{"formula": "a-SiO₂ (4.1 OH/nm²)", "case": "reaction Ru(tmm)(CO)3 → Ru(tmm)(CO)2* + CO (Ru(tmm)(CO)3 = tricarbonyl(trimethylenemethane)ruthenium) at a full inhibitor layer of trimethoxy(propyl)silane (bound by Si(nPr)(OMe)3 + H* → SiC5H13O2* + CH4O; 2.8 per nm²), less one molecule per cell,, surface cell area 1.45 nm², p = 10 Pa", "xc": "transition-state theory on r2SCAN+rVV10", "remark": "not checked against measurements; an unconfirmed saddle; one patch of a glass that a learned potential made; the separated products may be too high; the slab has a lower form; with estimated vibrations", "base-10 logarithm of the per-site net rate in s⁻¹ at 150 °C, assuming no competing reactions": -14.3, "base-10 logarithm of the per-site net rate in s⁻¹ at 250 °C, assuming no competing reactions": -11.9, "base-10 logarithm of the per-site net rate in s⁻¹ at 350 °C, assuming no competing reactions": -10.3}
{"formula": "Ru (0001), bare", "case": "reaction MoO2Cl2 → MoO2Cl* + Cl* at a full inhibitor layer of pyridine (bound by pyridine → pyridine*; 2.5 per nm²), surface cell area 1.57 nm², p = 10 Pa", "xc": "transition-state theory on optB88-vdW//r2SCAN+rVV10", "remark": "not checked against measurements; a lower path may exist; from a constrained structure, not a true saddle; the inhibitors move aside, over an unknown barrier; the top may be a constrained point on the way into the layer; with estimated vibrations", "base-10 logarithm of the per-site net rate in s⁻¹ at 250 °C, assuming no competing reactions": -0.3, "base-10 logarithm of the per-site net rate in s⁻¹ at 400 °C, assuming no competing reactions": 2.5, "base-10 logarithm of the per-site net rate in s⁻¹ at 550 °C, assuming no competing reactions": 2.3}
{"formula": "clean (100) surface of TiN", "case": "reaction MoCl5 → MoCl5* (between the inhibitors) at a full inhibitor layer of benzotriazole (bound by benzotriazole → C6H4N3* + ½ H2; 5.0 per nm²), less one molecule per cell,, surface cell area 1.78 nm², p = 10 Pa", "xc": "transition-state theory on optB88-vdW//r2SCAN+rVV10", "remark": "not checked against measurements; from a constrained structure, not a true saddle; its electronic state is in doubt; the adsorbed precursor is ionized, so this holds only at about one per cell; the product can fall back, so it assumes a further step that takes 1 s; the top may be a constrained point on the way into the layer; with estimated vibrations", "base-10 logarithm of the per-site net rate in s⁻¹ at 250 °C, assuming no competing reactions": -6.0, "base-10 logarithm of the per-site net rate in s⁻¹ at 400 °C, assuming no competing reactions": -7.0, "base-10 logarithm of the per-site net rate in s⁻¹ at 550 °C, assuming no competing reactions": -8.4}
{"formula": "amorphous Al2O3 with 7.2 OH per nm²", "case": "reaction O-[C4H12NSi]* + WCl5 → O-WCl4* + [C4H12NSi]Cl at a full inhibitor layer of bis(dimethylamino)dimethylsilane (bound by SiMe2(NMe2)2 + H* → SiC4H12N* + C2H7N; 1.8 per nm²), 1.11 nm² cell, gas at 10 Pa", "xc": "transition-state theory on HSE06-D3(BJ)//r2SCAN+rVV10", "remark": "not checked against measurements; from a constrained structure, not a true saddle; one patch of a glass that a learned potential made; the slab has a lower form; the true top may be higher; with estimated vibrations", "base-10 logarithm of the per-site net rate in s⁻¹ at 250 °C, assuming no competing reactions": 3.8, "base-10 logarithm of the per-site net rate in s⁻¹ at 400 °C, assuming no competing reactions": 2.8, "base-10 logarithm of the per-site net rate in s⁻¹ at 550 °C, assuming no competing reactions": 2.2}
{"formula": "a-HfO₂ (6.7 OH/nm²)", "case": "reaction O-H* + HfCp2Me2 → O-Hf(C5H5)2Me* + CH4 (HfCp2Me2 = bis(cyclopentadienyl)dimethylhafnium) at a full inhibitor layer of butanethiol (bound by BuSH + OH* → C4H9S* + H2O; 3.3 per nm²), surface cell area 1.19 nm², p = 10 Pa", "xc": "transition-state theory on rev-vdW-DF2//r2SCAN+rVV10", "remark": "not checked against measurements; a spectator ligand has slipped on or left its metal; a surface atom is drawn up, over an unknown barrier; an unconfirmed saddle; one patch of a glass that a learned potential made; the separated products may be too high; with estimated vibrations", "base-10 logarithm of the per-site net rate in s⁻¹ at 150 °C, assuming no competing reactions": -22.5, "base-10 logarithm of the per-site net rate in s⁻¹ at 250 °C, assuming no competing reactions": -18.7, "base-10 logarithm of the per-site net rate in s⁻¹ at 350 °C, assuming no competing reactions": -16.1}
{"formula": "β-Si3N4(0001) with 6.0 OH and 6.0 NH per nm², carrying the product of O-H* + MoF6 → O-MoF5* + HF", "case": "reaction MoF5* + H2 → MoHF4* + HF, surface cell area 1.50 nm², p = 10 Pa", "xc": "transition-state theory on optB88-vdW//r2SCAN+rVV10", "remark": "not checked against measurements; the slab has a lower form", "base-10 logarithm of the per-site net rate in s⁻¹ at 150 °C, assuming no competing reactions": -15.5, "base-10 logarithm of the per-site net rate in s⁻¹ at 250 °C, assuming no competing reactions": -12.1, "base-10 logarithm of the per-site net rate in s⁻¹ at 350 °C, assuming no competing reactions": -9.8, "base-10 logarithm of the per-site net rate in s⁻¹ at 450 °C, assuming no competing reactions": -8.2}
{"formula": "bare Mo(110)", "case": "reaction [C5H7O2]* + Mo(C6H6)2 → [C5H7O2]Mo(C6H6)* + C6H6 at a full inhibitor layer of acetylacetone (enol) (bound by Hacac → C5H7O2* + ½ H2; 3.3 per nm²), less one molecule per cell,, 1.54 nm² cell, gas at 10 Pa", "xc": "transition-state theory on r2SCAN+rVV10", "remark": "not checked against measurements; a structure isn't fully relaxed; from a constrained structure, not a true saddle; other bonds change too; the constraint may raise the top; with estimated vibrations", "base-10 logarithm of the per-site net rate in s⁻¹ at 150 °C, assuming no competing reactions": -21.0, "base-10 logarithm of the per-site net rate in s⁻¹ at 250 °C, assuming no competing reactions": -17.1, "base-10 logarithm of the per-site net rate in s⁻¹ at 350 °C, assuming no competing reactions": -14.5}
{"formula": "W (110), bare", "case": "reaction HfCp(NMe2)3 → C11H22HfN3* + H* (by C-H scission; HfCp(NMe2)3 = (cyclopentadienyl)tris(dimethylamido)hafnium) at a full inhibitor layer of HCOOH (bound by HCOOH → CHO2* + ½ H2; 7.4 per nm²), less one molecule per cell,, surface cell area 1.48 nm², p = 10 Pa", "xc": "transition-state theory on r2SCAN+rVV10", "remark": "not checked against measurements; a product has no bond to the surface, and might desorb; assumes that the H is carried off; with estimated vibrations", "base-10 logarithm of the per-site net rate in s⁻¹ at 150 °C, assuming no competing reactions": -5.7, "base-10 logarithm of the per-site net rate in s⁻¹ at 250 °C, assuming no competing reactions": -6.0, "base-10 logarithm of the per-site net rate in s⁻¹ at 350 °C, assuming no competing reactions": -6.1}